First-principles data

At the r2SCAN level, LiMgZr (P4/nmm, tetragonal) shows a shear modulus of 23 GPa and a Young's modulus of 56 GPa.